monoclinic Ba₄Ga(CN₂)N₃ [P2₁/c, no. 14] | DFT-r2SCAN | ΔE(VB1–VB2) 0.09 eV
monoclinic Ca₅Sn₂N₆ (calcium tin nitride) [C2/m, no. 12] | DFT-r2SCAN | ΔE(VB1–VB2) 0.03 eV